At the a mean-field microkinetic model on r2SCAN+rVV10//rev-vdW-DF2 (worse than guessing on published processes) level, thermal ALD of CoSi2 on Si-terminated CoSi2(111) from Co(tmeda)Cl2, then SiCl4, then H2 (doses: 10 Pa for 2 s then 100 Pa for 10 s then 100 Pa for 10 s, with 5 s purges, tmeda: tetramethylethylenediamine) (remark: this model missed its lab check; growth from the precursor alone may be false; the precursor already loosens a ligand as it lands; the model has no sink for the precursor's carbon, so any that stays limits growth; some by-products' volatility is assumed; saturation is unsure, as dense layers rebuild the surface; self-limited growth, off the film's composition) shows a net areal density of Co atoms added per cycle at 300 °C of 3.8 atoms/nm², a net areal density of Si atoms added per cycle at 300 °C of 0.00 atoms/nm², a net areal density of Co atoms added per cycle at 400 °C of 4.1 atoms/nm² and a net areal density of Si atoms added per cycle at 400 °C of 0.00 atoms/nm².